Simulation summary

SiF4 (space group I-43m), energy: 41.6; Cantera; retention temperature 134 K; sublimation temperature at 1 bar 239 K; enthalpy of sublimation at 1 bar 37.7 kJ/mol